At the r²SCAN+rVV10//rev-vdW-DF2 level, an adlayer of CuCp on Al/Cu-terminated θ-CuAl2(101) (1.41 nm² cell) (remark: not checked against measurements) shows a mean energy of formation per adsorbate from Cu(s), CH₄(g) and H₂(g) at 0.7 per nm² of 5.60 eV, a mean energy of formation per adsorbate from Cu(s), CH₄(g) and H₂(g) at 1.4 per nm² of 5.68 eV, a mean energy of formation per adsorbate from Cu(s), CH₄(g) and H₂(g) at 3.6 per nm² of 6.16 eV and a mean energy of formation per adsorbate from Cu(s), CH₄(g) and H₂(g) at 4.3 per nm² of 6.29 eV.
At the RPBE//rev-vdW-DF2 level, an adlayer of dmap on Al/Cu-terminated η2-CuAl(001) (axes b < c < a) (1.48 nm² cell, dmap: 1-dimethylamino-2-propoxide) (remark: not checked against measurements) shows an E_form per adsorbate (average), coverage 0.7 nm⁻², gas-phase references CH₄, H₂O, NH₃ and H₂ of 4.64 eV, an E_form per adsorbate (average), coverage 1.4 nm⁻², gas-phase references CH₄, H₂O, NH₃ and H₂ of 4.68 eV, an E_form per adsorbate (average), coverage 2.0 nm⁻², gas-phase references CH₄, H₂O, NH₃ and H₂ of 4.92 eV, an E_form per adsorbate (average), coverage 2.7 nm⁻², gas-phase references CH₄, H₂O, NH₃ and H₂ of 5.30 eV and an E_form per adsorbate (average), coverage 4.1 nm⁻², gas-phase references CH₄, H₂O, NH₃ and H₂ of 5.67 eV.
At the rev-vdW-DF2 level, an adlayer of CH3C on Ir(100) (1.19 nm² cell) (remark: the surface itself rearranges; a forced packing, past saturation) shows an average formation energy per adsorbate with respect to CH₄ and H₂ gases, 13.4 adsorbates/nm² of 2.55 eV.
According to optB88-vdW//rev-vdW-DF2, the Cp-covered Ni₂Al₃(101̄1) surface terminated by Al (surface cell area 1.21 nm²) (remark: not checked against measurements) has an average formation energy per adsorbate with respect to CH₄ and H₂ gases, 0.8 adsorbates/nm² of 4.22 eV, an average formation energy per adsorbate with respect to CH₄ and H₂ gases, 1.7 adsorbates/nm² of 4.34 eV, an average formation energy per adsorbate with respect to CH₄ and H₂ gases, 2.5 adsorbates/nm² of 4.49 eV, an average formation energy per adsorbate with respect to CH₄ and H₂ gases, 3.3 adsorbates/nm² of 4.72 eV, an average formation energy per adsorbate with respect to CH₄ and H₂ gases, 4.1 adsorbates/nm² of 5.09 eV and an average formation energy per adsorbate with respect to CH₄ and H₂ gases, 5.0 adsorbates/nm² of 5.45 eV.